Computed values

Q: What does r2SCAN+rVV10 give for the band of the Si-O stretch of OH bonded to Si (mixed with the bend of OH bonded to Si; motion of the slab's own bonds; the higher in wavenumber of 2 such; 2 modes per cell) at the reacting site before the step O-SiMe3* + AlMe2(OiPr) → O-AlMe(OiPr)* + SiMe4 (earlier: SiMe3(NMe2) binds at O-H and loses NMe2 as HNMe2) on SiO2(101) (α-cristobalite, 4.9 single silanols/nm²) (simulation cell of 1.6 nm²)?
A: The mean length of the stretching bonds is 1.625 Å, the Cartesian force constant between the bond's two atoms (along the bond) is 27.1 eV/Å² and the share of the named motion in the band is 51 %.

Q: What does GGA-PBEsol give for the band of the Mo-O stretch of O bonded to Mo (one mode per cell) at the reacting site after the step MoO2Cl* → MoO2* + Cl* (earlier: MoO2Cl2 dissociates at its bond to Cl) on Ru(0001) (clean) (simulation cell of 1.0 nm²) (remark: the product may have lower forms)?
A: The mean length of the stretching bonds is 1.702 Å.

Task: estimate the r2SCAN+rVV10 result for the band of the antisymmetric C-H stretch of CH3 bonded to Al and Mo (one mode per cell) at the reacting site after the step AlHMe2 → AlMe2* + H* on Mo(110) (clean) (simulation cell of 1.1 nm²) (remark: the product may have lower forms).
Answer: mean length of the stretching bonds 1.095 Å and Cartesian force constant between the bond's two atoms (along the bond) 30.0 eV/Å²

Q: What does GGA-PBEsol give for the band of the symmetric Hf-O stretch of OH bonded to two Hf (mixed with the Hf-O stretch of OH bonded to Hf; one mode per cell) on amorphous HfO2 with 6.7 OH per nm² (1.2 nm² cell) (remark: one small patch, and a learned potential made the glass)?
A: The mean length of the stretching bonds is 2.111 Å.